TiNiSi-type MnCoSi | r2SCAN, from the Fermi surface | average plasma frequency ωp: 2.98 eV
Co3 Fe3 Si2 [R3m] | r2SCAN, from the Fermi surface | average plasma frequency ωp: 5.12 eV
Ir1 Ni3 Y4 [Pmm2] | r2SCAN, from the Fermi surface | average plasma frequency ωp: 3.61 eV
Ca1 Ir4 Lu1 [F-43m] | r2SCAN, from the Fermi surface | average plasma frequency ωp: 3.63 eV
Co2 Ga1 Hf2 [Immm] | r2SCAN, from the Fermi surface | average plasma frequency ωp: 3.87 eV
Ce4 Rh4 Si3 [C2/c] | r2SCAN, from the Fermi surface | average plasma frequency ωp: 1.40 eV
Co3 Ga2 [P4/mmm] | r2SCAN, from the Fermi surface | average plasma frequency ωp: 4.29 eV
eta2-CuAl [C2/m] | r2SCAN, from the Fermi surface | average plasma frequency ωp: 6.71 eV
PdAl2 [Fm-3m] | r2SCAN, from the Fermi surface | average plasma frequency ωp: 8.55 eV
Rh4GaSi3 [Pm] | r2SCAN, from the Fermi surface | average plasma frequency ωp: 2.75 eV
Al3 Sc4 Zn1 [R-3m] | r2SCAN, from the Fermi surface | average plasma frequency ωp: 3.48 eV
Ni3Si2 [Cmcm] | r2SCAN, from the Fermi surface | average plasma frequency ωp: 2.23 eV